When HgS (cinnabar, P3121) is measured, the longitudinal speed of sound is 2.4 km/s and the transverse speed of sound is 1.27 km/s. When HgS (phase not stated) is measured, the Debye temperature is 152 K (calorimetric, extrapolated to 0 K). According to PBEsol+D3(BJ), β-HgS [F-43m] has an isotropic aggregate V<sub>P</sub> of 3.296 km s⁻¹, a transverse sound velocity v<sub>t</sub> of the polycrystalline aggregate of 1.295 km s⁻¹ and a Debye temperature Θ<sub>D</sub> from the average sound velocity of 149.0 K.

At the GGA-PBEsol level, MoZrN<sub>2</sub> [P-6m2] shows a lattice parameter a of 2.936 angstrom, a unit-cell parameter c of 5.812 angstrom, a mass density of 8.234 g/cm^3 and a ⟨d<sub>NN</sub>⟩ of 2.190 angstrom.